CoB2O3F2 (Cm) was studied in r2SCAN+rVV10, where its largest atomic moment equals 2.54 μB, its magnetisation equals 0.00 T and its lead of parallel spins over the best other order equals -1 meV per magnetic atom.
Within DFT (PBE), UIrS3 (Pnma) is found to have a largest atomic moment of 1.82 μB, a magnetisation of 0.27 T, a size of the spin polarisation at Fermi level of 63 % and a lead of parallel spins over the best other order of 19 meV per magnetic atom.
KEuOs4P4 (P4/mmm) was studied in r2SCAN meta-GGA, where its largest atomic moment equals 6.78 μB, its magnetisation equals 0.42 T, its size of the spin polarisation at Fermi level equals 23 % and its lead of parallel spins over the best other order equals 1 meV per magnetic atom.
CsCuPdF6 (C2/c) was studied in r2SCAN meta-GGA, where its largest atomic moment equals 0.73 μB and its magnetisation equals 0.00 T.
D03-ordered triiron aluminide was studied in DFT (PBE), where its largest atomic moment equals 2.40 μB, its magnetisation equals 1.47 T, its size of the spin polarisation at Fermi level equals 52 % and its lead of parallel spins over the best other order equals 51 meV per magnetic atom. In the lab, it shows an ordered moment of 2.14 μB (ordered bcc, for Fe, Fe site with eight Fe neighbours) and a saturation magnetisation of 1.4 T.
iron(III) antimonate (P21/c) was studied in r2SCAN+rVV10, where its largest atomic moment equals 3.92 μB, its magnetisation equals 0.00 T and its lead of parallel spins over the best other order equals -121 meV per magnetic atom.
PuC (I4/mmm) was studied in r2SCAN meta-GGA, where its largest atomic moment equals 3.86 μB, its magnetisation equals 1.52 T, its size of the spin polarisation at Fermi level equals 73 % and its lead of parallel spins over the best other order equals 40 meV per magnetic atom. Measurements on PuC (NaCl type, Fm-3m) find an ordered moment of 0.8 μB (for Pu).
Within r2SCAN+U, VReCl6 (P-31m) is found to have a largest atomic moment of 2.53 μB and a magnetisation of 0.32 T.